OTeZr (P4/nmm), F substitutional on Te by DD-RSH-CAM (remark: further charges may be stable) -> (0/+) donor level above the valence band 1.26 eV, donor ionization energy (0/+) 0.04 eV